Crystal  Space group  Method  Formation enthalpy [eV atom⁻¹]  experimental value
Zn<sub>2</sub>P<sub>2</sub>O<sub>7</sub>  P2<sub>1</sub>/c  DFT-PBEsol  -2.03  Zn2P2O7 (C2/c): formation enthalpy -600 kcal/mol (single crystal, 298.15 K)